Computed values

Formula & Case & Functional & Remark & Result \\
\hline
dissociative electron attachment to gas-phase MgHCl yielding MgH⁻ + Cl & - & CCSD(T)//ωB97X-D3(BJ) & not checked against measurements & thermochemical threshold energy at 0 K 4.02 eV \\
clean molybdenum (110) surface & reaction Ru(chd)(CO)3 → Ru(chd)(CO)2* + CO* (Ru(chd)(CO)3 = tricarbonyl(1,3-cyclohexadiene)ruthenium), lateral cell area: 1.12 nm² & r2SCAN+rVV10 & not checked against measurements & reaction energy (from the separated reactants to the adsorbed products) -5.81 eV \\
Cu$_2$O(100) model of the Cu native oxide, with 5.6 bridging OH sites per nm² & reaction O-H* + Ru(PhEt)(Et-chd) → O-Ru(PhEt)(Et-chd·H)* (Ru(PhEt)(Et-chd) = (1-ethyl-1,4-cyclohexadiene)(ethylbenzene)ruthenium), lateral cell area: 1.43 nm² & r2SCAN+rVV10 & this method missed its lab check on barriers; a lower path may exist; crowded by its periodic images & activation barrier (from the adsorbed state) 1.65 eV \\
clean (111) surface of platinum & one impact of a neutral 4 eV Xe atom, incidence angle 45° from the surface normal, impact parameters 1.09 and 1.00 Å to two top-layer Pt atoms, slab at 0 K, depth measured from the topmost host atom, positive inward & r2SCAN molecular dynamics & one trajectory, not a mean & kinetic energy of the slab (at 148.6 fs) 0.39 eV; kinetic energy of the slab (at 178.6 fs) 0.99 eV; kinetic energy of the slab (at 214.6 fs) 0.58 eV; kinetic energy of the slab (at 250.6 fs) 0.58 eV; kinetic energy of the slab (at 322.6 fs) 0.80 eV; kinetic energy of the slab (at 358.6 fs) 0.89 eV \\